Computed values

Task: estimate the MACE-MPA-0 (machine-learned potential) result for Hf6Nb6Sn3Si [R-3].
Answer: atomic volume 19.5 Å³/atom